Simulation summary

We ran RPBE on r2SCAN+rVV10 geometries on a shorted FeCAP made of (111)-oriented Pca21 HfO2 and Ru(0001) electrodes (6 cation planes thick, hcp Ru strained to fit the film, abrupt single-domain model, polarization counted from cubic fluorite, polarized from bottom to top, with one O vacancy just under cation plane 2 from the bottom (by its place in the cubic fluorite), on a site that is fourfold in the bulk, one per 45 Å², neutral cell) (remark: not checked against measurements; includes a local reversal of the film's polarization) and found that its uncorrected vacancy formation energy referenced to O2 at 0 K is 5.22 eV.
We ran PBEsol with a finer k-mesh on r2SCAN+rVV10 geometries on a shorted capacitor of wurtzite AlN (0001) between MoSi2(110) electrodes (8 cation planes thick, tetragonal MoSi2 strained to fit the film, abrupt single-domain model, polarized from bottom to top, with one N vacancy in the outermost layer at the top interface, one per 75 Å², neutral cell) (remark: not checked against measurements; an electrode reconstructed) and found that its uncorrected vacancy formation energy referenced to N2 at 0 K is 3.24 eV.
When a short-circuited Ir(111)/Hf0.5Zr0.5O2(111)/Ir(111) capacitor with the film in the ferroelectric Pca2_1 phase (6 cation planes thick, ordered alloy, fcc Ir strained to fit the film, abrupt single-domain model, polarization counted from cubic fluorite, polarized from bottom to top, with one O vacancy just under cation plane 2 from the bottom (by its place in the cubic fluorite), on a site that is threefold in the bulk, one per 45 Å², neutral cell) is calculated with LDA on r2SCAN+rVV10 geometries (remark: not checked against measurements; includes a local reversal of the film's polarization; the defect may be spread over several sites), the uncorrected vacancy formation energy referenced to O2 at 0 K is 4.68 eV.
We ran RPBE on r2SCAN+rVV10 geometries on the short-circuited NiSi2(001)/wz-AlN(0001)/NiSi2(001) heterostructure with each electrode terminated by its Ni plane (8 cation planes thick, fluorite-type NiSi2 strained to fit the film, abrupt single-domain model, polarized from bottom to top, with one N vacancy in the outermost layer at the bottom interface, one per 75 Å², neutral cell) (remark: not checked against measurements; an electrode reconstructed) and found that its uncorrected vacancy formation energy referenced to N2 at 0 K is 2.28 eV.
When a w-AlN(0001) parallel-plate capacitor (RhAl(110) plates, shorted, V = 0) (8 cation planes thick, CsCl-type RhAl strained to fit the film, abrupt single-domain model, polarized from bottom to top, with one N vacancy in the outermost layer at the bottom interface, one per 83 Å², neutral cell) is calculated with PBEsol on r2SCAN+rVV10 geometries (remark: not checked against measurements; the electrode is strained by up to 6.4%; an electrode reconstructed), the uncorrected vacancy formation energy referenced to N2 at 0 K is 2.26 eV.
We ran RPBE on r2SCAN+rVV10 geometries on a shorted capacitor of polar (Pca21) ZrO2 (111) between Ru(0001) electrodes (6 cation planes thick, hcp Ru strained to fit the film, abrupt single-domain model, polarization counted from cubic fluorite, polarized from bottom to top, with one O vacancy just under cation plane 3 from the bottom (by its place in the cubic fluorite), on a site that is fourfold in the bulk, one per 46 Å², neutral cell) (remark: not checked against measurements) and found that its uncorrected vacancy formation energy referenced to O2 at 0 K is 5.31 eV.